DFT results

At the r2SCAN meta-GGA level, Hf3Pt4 in R-3, rhombohedral shows a formation energy of -1.17 eV per atom.

According to r²SCAN+U, SrCaCr(PO4)2 in P-1, triclinic has a formation energy of -2.92 eV per atom.

At the r²SCAN+rVV10 level, Y6PdSb2 in P-62m shows a formation energy of -0.87 eV per atom.

According to r²SCAN+rVV10, K4Ce3BiSe8 in R-3m has a formation energy of -1.75 eV per atom.

At the r²SCAN+rVV10 level, La5GeSe4 in I4/m shows a formation energy of -2.08 eV per atom.

According to r2SCAN meta-GGA, Y3Ir2Si4 in C2/m, monoclinic has a formation energy of -1.01 eV per atom.

According to r2SCAN meta-GGA, BaAg2Al4 in Cmmm, orthorhombic has a formation energy of -0.15 eV per atom.

At the r2SCAN meta-GGA level, ScCoGa in C2/m shows a formation energy of -0.46 eV per atom.

At the r²SCAN+rVV10 level, AgHgBr3 in Cmc21, orthorhombic shows a formation energy of -0.47 eV per atom.

According to r2SCAN meta-GGA, Sc2MgZrN in P4/mmm, tetragonal has a formation energy of -0.88 eV per atom.

At the r²SCAN+rVV10 level, SrMo6Te8 in R-3 shows a formation energy of -0.49 eV per atom.

According to r2SCAN meta-GGA, B2 ErZn in Pm-3m has a formation energy of -0.41 eV per atom.